Simulation summary

## AlBSb2 (R3m), Zn substituting for B, 1 in 7
revTPSS results
remark: doubtful: it includes the strain energy of another functional's geometry
substitutional energy: -1.69 eV

## rhombohedral Li4Ag2ZnGe (R3m, #160), Al dopant on a Ge site, 1 in 4
PET-MAD-S 1.6 (machine-learned potential) results
substitutional energy: 0.41 eV